Computed values

NiMnGe(001) [Pnma], 14.0-Å-thick slab by PET-OMat-S (machine-learned potential) => surface energy 1.67 J/m2
Al8Cu3Ag2(110) [Cmmm], 13.7-Å-thick slab by DFT-PBEsol => surface energy 1.14 J/m2
Au2NiMg4(10-10) [R-3m], 5.2-Å-thick slab by HSEsol (remark: doubtful: it includes the strain energy of another functional's geometry) => surface energy 1.19 J/m2
FeMn2(100) [C2/m], 17.3-Å-thick slab by MEAM (force field) => surface energy 1.66 J/m2
Al7Mg2Ca3(100) [C2/m], 9.2-Å-thick slab by DFT-PBEsol => surface energy 0.93 J/m2
CoVAs(001) [Pnma], 13.7-Å-thick slab by PET-OMat-S (machine-learned potential) => surface energy 1.88 J/m2
Mg3Y3PtPd2 [P-62m], (10-10) surface, 12.6 Å film by DFT-PBEsol => surface energy 1.25 J/m2
V2CGe MAX phase(11-20), 5.9-Å-thick slab by DFT-HSE06 (remark: doubtful: it includes the strain energy of another functional's geometry) => surface energy 2.61 J/m2
Ti3Mo2Pt [Cmmm], (010) surface, 19.9 Å film by DFT-r2SCAN => surface energy 2.27 J/m2
CuBaSi(001) [P213], 9.8-Å-thick slab by DFT-PBEsol => surface energy 0.85 J/m2
RuKO3(10-11) [R-3m], 13.4-Å-thick slab by SevenNet-l3i5 (machine-learned potential) => surface energy 0.23 J/m2
In2CuAsTe2(100) [I-4m2], 6.5-Å-thick slab by PET-OMat-S (machine-learned potential) => surface energy 0.40 J/m2
CdKSbCl6(11-20) [P312], 6.8-Å-thick slab by DFT-PBEsol => surface energy 0.12 J/m2
molybdenum diphosphide(100) [Cmc21], 7.8-Å-thick slab by DFT-r2SCAN => surface energy 2.43 J/m2
CuGdGe(11-20) [P63/mmc], 6.3-Å-thick slab by PET-OMat-S (machine-learned potential) => surface energy 1.43 J/m2
AuAl [I4/mcm], (110) surface, 12.3 Å film by r2SCAN+SOC (remark: doubtful: it includes the strain energy of another functional's geometry) => surface energy 0.79 J/m2
Sc2La2Sb2P(100) [I4/mmm], 9.6-Å-thick slab by DFT-r2SCAN => surface energy 0.80 J/m2
Co3Rh(311) [Pm-3m], 4.3-Å-thick slab by PBEsol+SOC => surface energy 2.70 J/m2
hcp cobalt(0001), 9.9-Å-thick slab by DFT (LDA) => surface energy 2.79 J/m2; vs experiment: Co (β (HCP), P63/mmc): mean surface energy = 2.1 J/m²
VNb2TaC2(11-20) [P3m1], 6.1-Å-thick slab by HISS+SOC (remark: doubtful: it includes the strain energy of another functional's geometry) => surface energy 3.63 J/m2
SnAgMg(110) [F-43m], 4.6-Å-thick slab by DFT-PBEsol => surface energy 0.82 J/m2
Rh2LaSi2(100) [I4/mmm], 8.2-Å-thick slab by WC (remark: doubtful: it includes the strain energy of another functional's geometry) => surface energy 1.78 J/m2
NiMgO3(100) [Pnma], 10.2-Å-thick slab by r2SCAN+rVV10 => surface energy 1.96 J/m2
InAl2AsSb2 [Imm2], (010) surface, 12.9 Å film by DFT-r2SCAN => surface energy 0.62 J/m2